DFT results

According to PBEsol, the band of the Si-O stretch of OH bonded to Si (mixed with the bend of OH bonded to Si; motion of the slab's own bonds; the higher in wavenumber of 2 such; 2 modes per cell) at the reacting site before the step O-H* + Hf(MeCp)2Me(OMe) → O-Hf(MeCp)2Me* + MeOH on α-cristobalite SiO2(101) with 4.9 single silanols per nm² (1.6 nm² cell) (remark: such values missed their lab check in r2SCAN+rVV10) has an intensity-weighted band center in the harmonic approximation of 949 cm-1.